First-principles data

CH₃C(O)₂CHC(C)O* dissociation into CH₃C(O)O* and CHC(C)O* on Ir(100); rev-vdW-DF2 (remark: this method missed its lab check); activation energy from the adsorbed reactant: 0.84 eV
NH₂ on Cl-precovered Mo(321) (7.2 Cl/nm²), supercell area of 1.11 nm²; rev-vdW-DF2; minimum bond length from adsorbed-species nitrogen to surface molybdenum: 2.12 Å; N–H bond distance in the adsorbate: 1.03 Å